First-principles data

Within DD-PBE0 on HSE06 geometries, the vacancy-C pair (v_O–C_Si) in quartz (silicon dioxide) in P3221 (charge -1, spin 1/2, about C1 symmetry, nucleus: Si with 4 O at 1.60 to 1.64 Å, 2.78 Å from the atom with the most spin) is found to have a spin density integrated over the atom's Voronoi cell of 0.014 electrons. An In atom (bonded to 6 O; 3.79 Å from the defect) at an O vacancy holding two H (charge +2; as one H on metal and a hydroxyl; the missing O was bonded to 1 In, 1 Ga and 1 Zn; nearest metals Zn at 1.7 Å, Ga at 2.0 Å, In at 2.8 Å, Zn at 3.3 Å and Zn at 3.3 Å) in amorphous InGaZnO_x (In/Ga/Zn molar ratio 5/1/6) was studied in LAK on r2SCAN geometries (remark: such values missed their lab check, which had only other elements; a learned potential made the glass), where its ¹¹⁵In NMR quadrupolar coupling parameter C_Q equals -131 MHz. Ge diffusion via vacancies in titanium trialuminide in I4/mmm (replacing aluminum, with an aluminum-site vacancy as its partner) was studied in RPBE on r2SCAN geometries (remark: not checked against measurements; an upper bound; activation energies built on it missed their lab check), where its in-plane migration barrier, (001) plane equals 0.93 eV, its upper-bound activation energy for migration in three dimensions equals 1.22 eV and its E_saddle,max (solute hops) − E_min (solute–vacancy pair) equals 0.72 eV. An O atom (neighbours Ga at 1.83 Å (which has 4 O), Ga at 1.84 Å (3 O), Zn at 1.96 Å (4 O); 2.39 Å from the defect) at an O vacancy (charge +1; the missing O was bonded to 2 In and 1 Ga; nearest metals Ga at 1.6 Å, In at 2.5 Å, In at 2.6 Å, Zn at 2.9 Å and Ga at 2.9 Å) in amorphous InGaZnO_x (In/Ga/Zn molar ratio 2/3/1) was studied in HSE06 on r2SCAN geometries (remark: a learned potential made the glass; this form is never the stable one in HSE06), where its spin-up minus spin-down s-electron count in the atomic PAW sphere equals 0.010 electrons and its p contribution to the atom's net spin in its projector augmented-wave (PAW) sphere equals 0.040 electrons. Within DD-RSH-CAM, the F interstitial in anatase (titania) (remark: a lower state may be missing; this method missed its lab check) is found to have a lowest stable net charge of -1 e. Within scalar-relativistic ωB97M-V, the isolated neutral Re–Au diatomic system (lowest potential curve found, separated-atom asymptote set to zero) (remark: not checked against measurements) is found to have a two-body interaction energy at 1 Å separation of 319.4 eV. Within HSE06 (partly with r2SCAN force constants) + T-matrix and Boltzmann transport, an O-for-As substitution in zinc-blende indium(III) arsenide in F-43m (charge state +1, free-carrier scattering neglected, defect concentration 1 × 10²⁰ cm⁻³) (remark: the same calculation in r2SCAN missed its lab check on dopants that give free carriers; the defect's scattering is probably a little low) is found to have a κ_lat(200 K) of 13.2 W m-1 K-1, a κ_lat(400 K) of 7.94 W m-1 K-1 and a κ_lat(600 K) of 5.75 W m-1 K-1. Within transition-state theory on PBE0-D3(BJ) on r2SCAN+rVV10 geometries, one HF molecule in hydrogenated amorphous silicon carbide (a-SiC:H, 42 at.% H, Si40C44H60 cell) (remark: not checked against measurements; the glass is a bond-switching model; uncertain by an order of magnitude or more; a real film may be far more permeable) is found to have a dilute-gas permeability at 200 °C (log10 of the value in mol/(m s Pa), median of 5 cells) of -23.3 and a dilute-gas permeability at 400 °C (log10 of the value in mol/(m s Pa), median of 5 cells) of -20.7. Within scalar-relativistic LDA, the isolated neutral Cu–La diatomic system (lowest-energy state found, zero impact parameter, as a function of c.m. collision energy) (remark: not checked against measurements) is found to have a r_min at 1 eV of 1.793 Å, a r_min at 3 eV of 1.706 Å, a r_min at 10 eV of 1.538 Å, a r_min at 30 eV of 1.332 Å, a r_min at 100 eV of 1.081 Å and a r_min at 300 eV of 0.865 Å. An Ar-for-Al substitution in copper dialuminide in I4/mcm was studied in RPBE (remark: not checked against measurements), where its formation energy relative to the most stable Ar site in the extreme Cu-rich limit, where a native defect has zero formation energy equals 0.00 eV, its formation energy relative to the most stable Ar site in the extreme Al-rich limit, where a native defect has zero formation energy equals 0.00 eV and its relative formation energy of Ar (most stable site = 0) at chemical potentials midway between the two limits equals 0.00 eV. the gas-phase ion-pair formation e⁻ + AlMe(NiPr2) → AlMe⁺ + NiPr2⁻ + e⁻ was studied in B2GP-PLYP-D3(BJ)//ωB97X-D3(BJ) (remark: not checked against measurements), where its minimum energy thermochemically required for the reaction at 0 K equals 9.30 eV. The C-C pair (C_O–C_O) in monoclinic hafnia in P21/c (charge -1, spin 1/2, on the O site with 4 Hf at a mean 2.20 Å and the O site with 3 Hf at a mean 2.08 Å, about C1 symmetry, nucleus: Hf with 5 O at 2.03 to 2.21 Å and 2 C at 2.14 to 2.17 Å, 2.14 Å from the atom with the most spin) was studied in r2SCAN on HSE06 geometries, where its spin density integrated over the atom's Voronoi cell equals 0.009 electrons.